DFT results

compound, space group, system, method, remark, result
monoclinic ZrO2, P21/c, "vacancy of O next to a vacancy of O, in its lowest form at each charge", hybrid DFT (HSE06), not checked against measurements, lowest principal value of the elastic dipole (positive if it expands the crystal) (charge 0) -4.0 eV; middle principal value of the elastic dipole (positive if it expands the crystal) (charge 0) 0.1 eV; highest principal value of the elastic dipole (positive if it expands the crystal) (charge 0) 1.3 eV
perovskite BaTiO3 with 1 Sc_Ti and 1 Ta_Ti substitutions in 8 formula units, -, "lowest arrangement found, stress-free, space group Cm", r²SCAN+rVV10, not checked against measurements, share of O in the valence band edge 0.99; share of Ti in the conduction band edge 0.78; share of Ta in the conduction band edge 0.14; share of O in the conduction band edge 0.07
clean tungsten (110) surface, -, "ordered monolayer of the carboxylic acid C19H38O2 (R-COOH → RCOO* + ½ H2, R = octadecyl)", rev-vdW-DF2, "not checked against measurements; a small difference, which magnifies errors; at one density or more, a carboxylate has bent over, and binds through its carbon too", "reaction energy per added molecule (on going from 3.54 to 4.04 per nm², negative if favourable) -2.0 eV"
bare rutile SnO2(110), -, "Cl atom (bonded to Sn of the surface) of the adsorbed product of the step MoO2Cl2 → MoO2Cl* + Cl*, coverage 0.78 per nm²", r²SCAN on r²SCAN+rVV10 geometries, the product may have lower forms, "Bader charge of Cl (ground state) -0.57 e; Bader charge of Cl (with the core hole, counting its charge) 0.11 e; adsorbate's gain of Bader electrons with the core hole (which overstates the charge transfer) 0.26"
"tetragonal (P42/nmc) HfO2 co-doped with La on 6.25% and Y on 6.25% of the cation sites, with compensating vacancies on 3.12% of the O sites", -, "stress-free, one quasi-random Hf28La2Y2O62 cell", r²SCAN+rVV10, "the tetragonal cell is distorted, and is tetragonal only on average", density 9.902 g/cm³; effective polar phonon frequency 224 cm-1
bare alpha-Al2O3 (0001), -, "F atom (bonded to Xe, and to Al of the surface) of intact adsorbed XeF2, coverage 0.73 per nm²", r²SCAN ΔSCF on r²SCAN+rVV10 geometries, "not checked against measurements; at best metastable, as a reacted form is lower", initial-state part of the F 1s shift (relative to F bonded to Xe in gaseous XeF2) 0.68 eV
free pair of neutral phosphorus and technetium atoms, -, "lowest electronic state found, relative to the separate atoms", scalar-relativistic MP2, not checked against measurements, interaction energy (1.8 Å apart) -2.006 eV; interaction energy (2 Å apart) -3.568 eV
"hydrogen-covered Si0.25Ge0.75 (001) surface with 2×1 periodicity, apart from the reaction site, with in-plane lattice constrained to silicon (ε = −3.0%)", -, "reaction SiHCl3(g) → SiHCl2* + Cl* (dissociative adsorption) at the two atoms of one dimer (bare Si and bare Si), 2.36 nm² cell", RPBE//r²SCAN+rVV10, not checked against measurements; one random arrangement of the alloy, adsorption energy before reaction (negative if bound) 0.33 eV; reaction energy (from the separated reactants to the product) -1.48 eV